First-principles data

With SevenNet-0 (machine-learned potential), we obtain for Pb2OF5 in No. 12 a Hill shear modulus of 15.69 GPa, a Young's modulus (Voigt–Reuss–Hill average) of 41.16 GPa, a Voigt-Reuss-Hill Poisson ratio ν_VRH of 0.311, an aggregate compressional wave velocity VP of 2.989 km/s, a polycrystalline shear wave velocity of 1.564 km/s and a Debye temperature derived from elastic moduli of 202.6 K.